crystal & system & functional & remark & result \\
\hline
2H-WSe2 (P63/mmc) with P on 1% of the Se sites (3.2×10²⁰ cm⁻³) & bulk layered crystal, periodic array of neutral dopants, at the undoped r2SCAN+rVV10 lattice, no spin-orbit coupling & TASK on r²SCAN+rVV10 geometries & not checked against measurements & E$_{c}$(0.25 of K→H) − E$_{CBM}$ in the undoped host 0.186 eV; Δ(E$_{valley}$ − E$_{CBM}$) on doping for the conduction valley at fraction 0.25 from K toward H -0.005 eV; energy separation of the K valence valley below the VBM in the pristine host 0.222 eV; change on doping in the depth of the valence valley at K below the valence band edge 0.029 eV \\
2H-WSe$_{2}$ (P63/mmc) substitutionally doped with osmium to 6.7×10²⁰ cm⁻³ (4.17% of the tungsten sites) & bulk, supercell with neutral dopants, fixed undoped r2SCAN+rVV10 lattice, Wyckoff site symmetry mm2, spin-orbit coupling omitted & r²SCAN on r²SCAN+rVV10 geometries & not checked against measurements & E$_{c}$(0.25 of K→H) − E$_{CBM}$ in the undoped host 0.255 eV; Δ(E$_{valley}$ − E$_{CBM}$) on doping for the conduction valley at fraction 0.25 from K toward H 0.032 eV; energy separation of the K valence valley below the VBM in the pristine host 0.225 eV; change on doping in the depth of the valence valley at K below the valence band edge -0.035 eV \\
2H-MoSe2 (P63/mmc) with Te on 6.25% of the Se sites (2.0×10²¹ cm⁻³) & bulk layered crystal, periodic array of neutral dopants, at the undoped r2SCAN+rVV10 lattice, no spin-orbit coupling & TASK on r²SCAN+rVV10 geometries & not checked against measurements & E$_{c}$(0.25 of K→H) − E$_{CBM}$ in the undoped host 0.032 eV; Δ(E$_{valley}$ − E$_{CBM}$) on doping for the conduction valley at fraction 0.25 from K toward H 0.086 eV; energy separation of the K valence valley below the VBM in the pristine host 0.330 eV; change on doping in the depth of the valence valley at K below the valence band edge -0.019 eV \\
2H-MoSe2 (P63/mmc) with Sb on 6.25% of the Se sites (2.0×10²¹ cm⁻³) & bulk layered crystal, periodic array of neutral dopants, at the undoped r2SCAN+rVV10 lattice, no spin-orbit coupling & r²SCAN on r²SCAN+rVV10 geometries & not checked against measurements & E$_{c}$(0.25 of K→H) − E$_{CBM}$ in the undoped host 0.179 eV; Δ(E$_{valley}$ − E$_{CBM}$) on doping for the conduction valley at fraction 0.25 from K toward H 0.067 eV; energy separation of the K valence valley below the VBM in the pristine host 0.323 eV \\
2H-MoSe$_{2}$ (P63/mmc) substitutionally doped with bromine to 3.2×10²⁰ cm⁻³ (1% of the selenium sites) & neutral dopants periodically arranged in the layered bulk, cell fixed to the undoped r2SCAN+rVV10 one, spin-orbit interaction omitted & LAK on r²SCAN+rVV10 geometries & not checked against measurements; its carriers are neither clearly free nor bound & E$_{c}$(0.25 of K→H) − E$_{CBM}$ in the undoped host 0.172 eV; energy separation of the K valence valley below the VBM in the pristine host 0.315 eV; change on doping in the depth of the valence valley at K below the valence band edge -0.007 eV \\
sulfur-doped 2H-MoSe$_{2}$ (P63/mmc) at a doping concentration of 2.0×10²¹ cm⁻³ (6.25% of Se sites) & neutral dopants periodically arranged in the layered bulk, cell fixed to the undoped r2SCAN+rVV10 one, spin-orbit interaction omitted & r²SCAN on r²SCAN+rVV10 geometries & not checked against measurements & E$_{c}$(0.25 of K→H) − E$_{CBM}$ in the undoped host 0.179 eV; Δ(E$_{valley}$ − E$_{CBM}$) on doping for the conduction valley at fraction 0.25 from K toward H -0.018 eV; energy separation of the K valence valley below the VBM in the pristine host 0.323 eV; change on doping in the depth of the valence valley at K below the valence band edge 0.036 eV \\
2H-MoSe$_{2}$ (P63/mmc) substitutionally doped with chlorine to 6.7×10²⁰ cm⁻³ (2.08% of the selenium sites) & bulk layered crystal, periodic neutral dopants, undoped r2SCAN+rVV10 lattice, site symmetry 3m, no SOC & HSE06 on r²SCAN+rVV10 geometries & not checked against measurements; another form is close in energy, and other methods may prefer it & E$_{c}$(0.25 of K→H) − E$_{CBM}$ in the undoped host 0.170 eV; energy separation of the K valence valley below the VBM in the pristine host 0.272 eV; change on doping in the depth of the valence valley at K below the valence band edge -0.011 eV \\